{"formula": "Ba2AcNbO6", "sg": "P21", "xc": "HSE06", "theoretical E_g^dir [eV]": 5.07}